We ran ωB97M-V/C-PCM//B3LYP-D4 on Si–N bond cleavage by HF2⁻ at Si(OH)2-NH in the Si(OH)2NH(SiH2NH)3 ring (silicon nitride cluster model) in aqueous solution (1 M etchant, 3 more waters treated explicitly, associative channel, distinct from the lowest-lying path found) (remark: this method missed its lab check; ωB97M-V's Si-N barriers are far below those from measured etch rates) and found that its free energy of activation ΔG_act (25 °C, max. rise from reactants or any prior minimum) is 68.0 kJ mol⁻¹.